DFT results

oxygen-assisted abstraction HCOOH* + O* → HCOO* + OH* on Ru(0001) precovered with 11.8 O per nm², 1.02 nm² cell; r2SCAN+rVV10//rev-vdW-DF2 (remark: the same calculation in rev-vdW-DF2 missed its lab check on clean surfaces' barriers); activation barrier from the separately adsorbed reactants: 0.64 eV; reverse activation barrier from the separately adsorbed products: 0.83 eV; energy of the transition state less that on the clean surface, both relative to the gas: 1.49 eV
tetragonal (P42/nmc) HfO2 with Si on 6.25% of the cation sites and uncompensated vacancies on 3.12% of the O sites, stress-free, one quasi-random Hf30Si2O62 cell; r²SCAN (remark: the same calculation in r2SCAN+rVV10 missed its lab check; the tetragonal cell is distorted, and is tetragonal only on average; the cell is held, and may deform if free; functionals disagree widely); mean static permittivity (at fixed strain): 85.3; lowest principal static permittivity (at fixed strain): 19.5; middle principal static permittivity (at fixed strain): 61.6; highest principal static permittivity (at fixed strain): 174.7
gaseous InF2I, name: difluoroiodoindium; r2SCAN-D4//ωB97X-D3(BJ) (remark: not checked against measurements); vertical ionization energy: 10.58 eV; adiabatic ionization energy: 10.12 eV; adiabatic electron affinity: 2.51 eV
(110) generalized stacking fault at u = 0.5b (b = 1/2[1-11]) in a bcc Mo0.75Ta0.25 random solid solution, without segregation; PBEsol on r2SCAN geometries (remark: not checked against measurements); generalized stacking fault energy: 1601 mJ/m²
F_O in a-InGaZnO4 (cooling rate 270 K/ps), at an O site originally bonded to Ga at 1.90 Å, Ga at 2.04 Å, In at 2.12 Å, In at 2.30 Å; r²SCAN (remark: a learned potential made the glass; not checked against measurements; one site in one model); reaction energy of filling the O vacancy (negative if favourable) (from ½F2, charge 0 when empty and +1 when filled, Fermi level at the conduction band minimum): -5.02 eV; reaction energy of filling the O vacancy (negative if favourable) (from ½F2, charge +2 when empty and +1 when filled, Fermi level at the conduction band minimum): -3.62 eV
monoclinic HfO2 (space group P21/c), point defect Fe_i; r2SCAN with HSE06 band edges (remark: a lower state may be missing; less sure for a partly filled d or f shell; the host's gap may be too narrow); transition level above valence band (0/-1): 4.66 eV; transition level below conduction band (0/-1): 1.02 eV
2H-MoS2 (space group P63/mmc), C on S's site next to a vacancy of S, 2H polytype, at the measured lattice, charge -2, C3v symmetry, local vibrational mode: the 2nd highest of 2; r²SCAN; isotope shift of the harmonic wavenumber (¹³C in place of ¹²C at the defect's C): -13.1 cm-1
CH3 on IrAl(110) with mixed Al/Ir termination, 1.02 nm² cell; r2SCAN+rVV10//rev-vdW-DF2 (remark: not checked against measurements); mean adsorption energy per adsorbate (negative if bound) (1.0 per nm²): -1.93 eV; mean adsorption energy per adsorbate (negative if bound) (3.9 per nm²): -1.96 eV; mean adsorption energy per adsorbate (negative if bound) (5.9 per nm²): -1.97 eV; mean adsorption energy per adsorbate (negative if bound) (6.8 per nm²): -1.97 eV; mean adsorption energy per adsorbate (negative if bound) (7.8 per nm²): -1.96 eV; mean adsorption energy per adsorbate (negative if bound) (8.8 per nm²): -1.85 eV